Calculated properties

compound; symmetry; theory; result
BaMgAu; P4/nmm; PBEsol; "C33 21.26 GPa; C44 14.14 GPa; Poisson's ratio ν_H in the Hill approximation 0.319; longitudinal sound velocity v_l (polycrystalline) 2.393 km/s; transverse wave speed c_T in a polycrystalline solid 1.235 km/s; elastic-constant Debye temperature T_D 134.3 K"
hexagonal Cu3Ti; P6_3/mmc; PBEsol; "C33 287.0 GPa; C44 57.79 GPa; Poisson's ratio ν_H in the Hill approximation 0.381; longitudinal sound velocity v_l (polycrystalline) 5.174 km/s; transverse wave speed c_T in a polycrystalline solid 2.267 km/s; elastic-constant Debye temperature T_D 327.6 K"
trigonal AlGaInSb3; P3m1; PBEsol; "C33 92.65 GPa; C44 22.73 GPa; Poisson's ratio ν_H in the Hill approximation 0.279; Vickers hardness (empirical model) 3.795 GPa"
tetragonal Zr4ScN5; I4/m; PBEsol; "C33 560.0 GPa; C44 140.0 GPa; Poisson's ratio ν_H in the Hill approximation 0.234; longitudinal sound velocity v_l (polycrystalline) 8.416 km/s; transverse wave speed c_T in a polycrystalline solid 4.959 km/s; elastic-constant Debye temperature T_D 721.7 K"
tetragonal Al2Y4O; I4/mmm; PBEsol; "C33 115.7 GPa; C44 15.66 GPa; Poisson's ratio ν_H in the Hill approximation 0.301; longitudinal sound velocity v_l (polycrystalline) 5.171 km/s; transverse wave speed c_T in a polycrystalline solid 2.756 km/s; elastic-constant Debye temperature T_D 321.2 K"
tetragonal Ru3MoV2; P4/mmm; PBEsol; "C33 368.5 GPa; C44 107.0 GPa; Poisson's ratio ν_H in the Hill approximation 0.348; longitudinal sound velocity v_l (polycrystalline) 6.313 km/s; transverse wave speed c_T in a polycrystalline solid 3.045 km/s; elastic-constant Debye temperature T_D 427.0 K"
tetragonal SnCo2Zr2; P4/mbm; PBEsol; "C33 209.2 GPa; C44 69.60 GPa; Poisson's ratio ν_H in the Hill approximation 0.330; longitudinal sound velocity v_l (polycrystalline) 5.256 km/s; transverse wave speed c_T in a polycrystalline solid 2.646 km/s; elastic-constant Debye temperature T_D 347.8 K"
hexagonal CrTiP; P-62m; PBEsol; "C33 332.7 GPa; C44 160.3 GPa; Poisson's ratio ν_H in the Hill approximation 0.247; longitudinal sound velocity v_l (polycrystalline) 8.300 km/s; transverse wave speed c_T in a polycrystalline solid 4.808 km/s; elastic-constant Debye temperature T_D 686.5 K"
hexagonal CdBaOS; P6_3mc; PBEsol; "C33 64.53 GPa; C44 24.44 GPa; Poisson's ratio ν_H in the Hill approximation 0.328; longitudinal sound velocity v_l (polycrystalline) 4.010 km/s; transverse wave speed c_T in a polycrystalline solid 2.030 km/s; elastic-constant Debye temperature T_D 237.9 K"
tetragonal GaHg2V; P4/mmm; PBEsol; "C33 151.3 GPa; C44 51.52 GPa; Poisson's ratio ν_H in the Hill approximation 0.338; longitudinal sound velocity v_l (polycrystalline) 3.715 km/s; transverse wave speed c_T in a polycrystalline solid 1.839 km/s; elastic-constant Debye temperature T_D 237.8 K"
V2W4CN5; P3m1; PBEsol; "C33 830.5 GPa; C44 190.7 GPa; Poisson's ratio ν_H in the Hill approximation 0.247"
tetragonal Pt4Mo; I4/mmm; PBEsol; "C33 415.0 GPa; C44 110.5 GPa; Poisson's ratio ν_H in the Hill approximation 0.333"
tetragonal PtRh4Ti5; P4/mmm; PBEsol; "C33 279.8 GPa; C44 60.39 GPa; Poisson's ratio ν_H in the Hill approximation 0.380; longitudinal sound velocity v_l (polycrystalline) 5.393 km/s; transverse wave speed c_T in a polycrystalline solid 2.369 km/s; elastic-constant Debye temperature T_D 326.1 K"
Sc4TiN5; I4/mmm; PBEsol; "C33 465.9 GPa; C44 177.1 GPa; Poisson's ratio ν_H in the Hill approximation 0.192; longitudinal sound velocity v_l (polycrystalline) 10.00 km/s; transverse wave speed c_T in a polycrystalline solid 6.176 km/s; elastic-constant Debye temperature T_D 920.1 K"
MoCo2; P63/mmc; PBEsol; "C33 531.8 GPa; C44 106.5 GPa; Poisson's ratio ν_H in the Hill approximation 0.299; longitudinal sound velocity v_l (polycrystalline) 6.881 km/s; transverse wave speed c_T in a polycrystalline solid 3.685 km/s; elastic-constant Debye temperature T_D 541.8 K"
trigonal In6N3PAs2; P31m; PBEsol; "C33 155.7 GPa; C44 22.59 GPa; Poisson's ratio ν_H in the Hill approximation 0.352; Vickers hardness (empirical model) 3.962 GPa; longitudinal sound velocity v_l (polycrystalline) 4.354 km/s; transverse wave speed c_T in a polycrystalline solid 2.082 km/s"
hexagonal InSc4GeC2; P-6m2; PBEsol; "C33 201.6 GPa; C44 54.19 GPa; Poisson's ratio ν_H in the Hill approximation 0.227; longitudinal sound velocity v_l (polycrystalline) 6.263 km/s; transverse wave speed c_T in a polycrystalline solid 3.723 km/s; elastic-constant Debye temperature T_D 476.0 K"
rhombohedral Ga3Zn3Hf; R-3m; HSEsol; "C33 161.8 GPa; C44 37.87 GPa; Poisson's ratio ν_H in the Hill approximation 0.248"
hexagonal Sn3Ru2Ti3; P-62m; PBEsol; "C33 253.2 GPa; C44 64.28 GPa; Poisson's ratio ν_H in the Hill approximation 0.300; longitudinal sound velocity v_l (polycrystalline) 5.271 km/s; transverse wave speed c_T in a polycrystalline solid 2.817 km/s; elastic-constant Debye temperature T_D 361.7 K"
rhombohedral In8Pt6Si; R-3; r2SCAN; "C33 198.2 GPa; C44 57.92 GPa; Poisson's ratio ν_H in the Hill approximation 0.338; longitudinal sound velocity v_l (polycrystalline) 3.998 km/s; transverse wave speed c_T in a polycrystalline solid 1.976 km/s; elastic-constant Debye temperature T_D 245.3 K"
tetragonal WTa8; I4/mmm; PBEsol; "C33 323.6 GPa; C44 79.85 GPa; Poisson's ratio ν_H in the Hill approximation 0.338; longitudinal sound velocity v_l (polycrystalline) 4.326 km/s; transverse wave speed c_T in a polycrystalline solid 2.138 km/s; elastic-constant Debye temperature T_D 275.7 K"
ZrTi3Mn2; P4/mmm; HSE06; "C33 216.3 GPa; C44 52.06 GPa; Poisson's ratio ν_H in the Hill approximation 0.298"
rhombohedral Sn4AgRh2; R-3m; PBEsol; "C33 178.1 GPa; C44 44.25 GPa; Poisson's ratio ν_H in the Hill approximation 0.353; longitudinal sound velocity v_l (polycrystalline) 4.062 km/s; transverse wave speed c_T in a polycrystalline solid 1.939 km/s; elastic-constant Debye temperature T_D 236.2 K"
Ru4Pt3; I4/mmm; PBEsol; "C33 493.5 GPa; C44 165.9 GPa; Poisson's ratio ν_H in the Hill approximation 0.273; longitudinal sound velocity v_l (polycrystalline) 5.683 km/s; transverse wave speed c_T in a polycrystalline solid 3.177 km/s; elastic-constant Debye temperature T_D 436.3 K"